DFT results

Calculations on the gas-phase dissociative electron attachment e⁻ + MgEt2 → MgEt + C2H5⁻ with B2GP-PLYP-D3(BJ)//ωB97X-D3(BJ) (remark: not checked against measurements) yield a 0 K thermochemical threshold energy of 2.60 eV.
With ωB97M-V//ωB97X-D3(BJ), we obtain for gaseous Ge(OH)⁻ (triplet, anion of: hydroxogermanium) (remark: the singlet is spin-contaminated, so the true gap is probably about twice this) a relative electronic energy of the singlet (triplet = 0) of 0.18 eV.
Calculations on the etch step (*Ge)2(*SiH)GeF + HF(g) + H2O(g) → (*Ge)(*SiH)GeF2 + *GeH + H2O(g) (HF breaking the Ge-Ge back bond, with H2O as the proton's relay) on Si0.5Ge0.5(100)-(2×1), with one H on each dimer atom (1.22 nm² cell) with RPBE//r²SCAN+rVV10 (remark: r2SCAN+rVV10 missed its lab check on barriers; one random arrangement of the alloy) yield an Ea from the adsorbed state of 1.81 eV, a transition state energy with respect to the separated reactants of 1.39 eV and a backward barrier from the adsorbed product state of 1.04 eV.
Calculations on an In atom (bonded to 6 O; 3.73 Å from the defect) at an O vacancy holding one H (charge +1; as H on metal; the missing O was bonded to 4 In; nearest metals In at 2.2 Å, In at 2.2 Å, In at 2.3 Å, In at 2.3 Å and In at 3.4 Å) in amorphous In-Ga-Zn oxide (In:Ga:Zn = 10:1:1) with HSE06 on r²SCAN geometries (remark: such values missed their lab check, which had only other elements; a learned potential made the glass) yield a C_Q (e²qQ/h) of ¹¹⁵In of -232 MHz.